{"compound": "HfS2SnTe2", "space_group": "P-3m1", "method": "r²SCAN+rVV10", "density of states within about 0.2 eV of the Fermi level [states/eV per atom]": 0.169}
{"compound": "AlNiRu2", "space_group": "Fm-3m", "system": "-1% (001) biaxial strain", "method": "revTPSS", "density of states within about 0.2 eV of the Fermi level [states/eV per atom]": 1.121, "mean Fermi velocity [10⁵ m/s]": 2.751}